Simulation summary

With r²SCAN, we obtain for Ni3P in No. 63 an elastic tensor component C44 of 63.5 GPa, an elastic tensor component C55 of 106 GPa and an elastic tensor component C66 of 88.5 GPa.
With r2SCAN+rVV10, we obtain for BaIrAs in No. 198 an unscreened Drude plasma frequency ħω_p of 2.40 eV, a lowest plasmon frequency of 12.19 eV, a solar absorptivity of the opaque material of 54 %, a VLT (10 nm film) of 26 % and an absorptive part ε_2 of the interband dielectric function averaged from 800 to 2500 nm of 19.
With r2SCAN+rVV10, we obtain for C8H8N6O3 in No. 2 a formation energy per atom of -0.11 eV/atom.
With r²SCAN, we obtain for Ca2YMg in No. 99 an electronic density of states at the Fermi level N(E_F) of 0.88 per eV per atom.